First-principles data

Ru in P6₃/mmc, hexagonal, free-standing (0001) slab, 2.99 nm thick,, 14 atomic layers, with 7.9 O atoms/nm² adsorbed in an ordered layer on the top face, 300 K, current along [11-20], by projection on atomic spheres; r2SCAN meta-GGA (remark: a slightly lower magnetic state may exist); share of the ballistic conductance (layer 6 from the top) 6.9 %; share of the ballistic conductance (layer 7 from the top) 7.3 %; share of the ballistic conductance (layer 8 from the top) 7.2 %; share of the ballistic conductance (layer 9 from the top) 6.8 %; share of the ballistic conductance (layer 10 from the top) 7.2 %; share of the ballistic conductance (layer 11 from the top) 6.9 %
cobalt silicide (CoSi₂) in Fm-3m, cubic, free-standing (111) slab, 3.07 nm thick,, 30 atomic layers, both faces Si-terminated and cut 0.77 Å above the next Co layer, with 8.2 F atoms/nm² adsorbed in an ordered layer on the top face, 300 K, current along [10-1], by projection on atomic spheres; r2SCAN meta-GGA; share of the ballistic conductance (layer 12 from the top, Si) 1.0 %; share of the ballistic conductance (layer 13 from the top, Si) 1.1 %; share of the ballistic conductance (layer 14 from the top, Co) 8.4 %; share of the ballistic conductance (layer 15 from the top, Si) 1.0 %; share of the ballistic conductance (layer 16 from the top, Si) 1.1 %; share of the ballistic conductance (layer 17 from the top, Co) 7.5 %
Ni-Al compound NiAl in Pm-3m, cubic, isolated [110] nanowire with a diameter of 1.15 nm, made, 36 atoms per repeat, as Al18Ni18, 300 K, current along the wire, by projection on atomic spheres; r2SCAN meta-GGA (remark: magnetic here, unlike the bulk, perhaps spuriously; functionals differ widely on its moments; its moments gain little, and may vanish with more k-points); share of the ballistic conductance (on the undercoordinated atoms) 68.0 %
Al-Sc compound Al₃Sc in Pm-3m, cubic, free-standing (111) slab, 1.89 nm thick,, 8 atomic layers, 300 K, current along [10-1], by projection on atomic spheres; r2SCAN meta-GGA; share of the ballistic conductance (layer 1 from the top, Al/Sc) 15.4 %; share of the ballistic conductance (layer 2 from the top, Al/Sc) 13.5 %; share of the ballistic conductance (layer 3 from the top, Al/Sc) 10.2 %; share of the ballistic conductance (layer 4 from the top, Al/Sc) 10.9 %